Computed values

- hydroxylated monoclinic HfO2(-111), with 2.3 terminal OH and 2.3 bridging OH per nm², reaction O-H* + O-Zr(NMe2)3* → (O)2Zr(NMe2)2* + HNMe2 (later ligand exchange; following O-H* + Zr(NMe2)4 → O-Zr(NMe2)3* + HNMe2; the grafted Zr is bonded to two O of the surface), 1.31 nm² cell: r2SCAN+rVV10 TS distance between the H and N atoms that become bonded 1.44 angstrom, TS bond length of the O–H bond that is cleaved 1.15 angstrom, TS bond length of the Zr–N bond that is cleaved 2.32 angstrom, lower bound on the TS imaginary frequency 603 cm⁻¹